Simulation summary

compound & space group & case & functional & remark & result \\
\hline
RbK2Bi & P-6m2 & barium incorporated on the potassium sublattice (next to 3 Bi and 6 K), 1/12 substitution & GGA-PBEsol & doubtful: the moment doesn't fit the electron count, so bands are partly filled on this k-mesh & total spin magnetic moment of the cell 0.750 Bohr magnetons; max. atomic spin moment ms 0.105 Bohr magnetons \\
Ru2SnPb3 & Fmm2 & - & OFR2 & - & density of states within about 0.4 eV of the Fermi energy 0.800 states/eV per atom; mixing energy relative to RuSn2 and RuPb2 in the I4/mcm structure 12.60 meV atom⁻¹ \\
Ta2CSb2 & R-3m & sheet, thickness of 2 layers & DFT-LDA & doubtful & E_vac − EF 4.66 eV \\
LaCrS3 & Pnma & (0 0 1) slab, 19.4 Å thick film & r2SCAN meta-GGA & - & EA 4.22 eV \\
MnNi3Ga2 & P-3m1 & (10-10) slab, 14.0 Å thick film & r2SCAN meta-GGA & - & E_vac − EF 4.69 eV \\
thortveitite-type manganese(II) diarsenate & - & - & HSE06 hybrid DFT & not the ground state; doubtful: the result may have an error that comes from the set-up or the analysis & max. atomic spin moment ms 4.444 Bohr magnetons \\
L21 TaCo2Al & - & zinc incorporated on the cobalt sublattice, 1/16 substitution & r2SCAN meta-GGA & - & unit cell dimension a 5.939 Å; average distance from the impurity site to the 8 nearest atoms 2.610 Å; ΔV/V (per-atom volumes) 0.906 % \\
YbPtGe & Pnma & (0 0 1) slab, 14.9 Å thick film & TM & doubtful & density of states within about 0.2 eV of the Fermi energy 0.503 states/eV per atom \\
ScMoO2 & R-3m & - & GAM & - & density of states within about 0.2 eV of the Fermi energy 0.509 states/eV per atom; average Fermi velocity 4.501 10⁵ m/s \\
Co3Si & P63/mmc & molybdenum incorporated on the cobalt sublattice, 1/18 substitution & r2SCAN meta-GGA & - & unit cell dimension a 4.943 Å; unit-cell parameter c 3.946 Å; average distance from the impurity site to the 12 nearest atoms 2.503 Å; ΔV/V (per-atom volumes) 2.954 % \\
RhPd8 & I4/mmm & neutral hydrogen in an interstitial position, 27 atoms per supercell & r²SCAN+SOC & - & density of states within about 0.4 eV of the Fermi energy 1.631 states/eV per atom \\
MnFe8Pt2Pd & Pm & - & GGA-PBEsol & not the ground state & density of states within about 0.4 eV of the Fermi energy 1.250 states/eV per atom; DOS spin polarization near EF -24.25 %; max. atomic spin moment ms 3.092 Bohr magnetons \\
NaAgInGaTe4 & I-4 & - & HSE06 hybrid DFT & - & mixing energy relative to NaAgIn2Te4 and NaAgGa2Te4 in the I-42m structure -1.850 meV atom⁻¹ \\
NiCu5Al2 & P4/mmm & neutral nickel antisite on the copper site (next to 4 Al and 8 Cu), 32-atom supercell, elemental reference states & HSE06 hybrid DFT & doubtful: it includes the strain energy of another functional's geometry & E_f -0.34 eV \\
MgTiAu4 & Cmmm & (0 1 0) slab, 8.6 Å thick film & r2SCAN meta-GGA & - & surface energy γ 1.62 J m⁻² \\
MgPb3S3Se & Cm & (0 1 0) slab, 10.2 Å thick film & PBEsol+SOC & - & EA 4.32 eV \\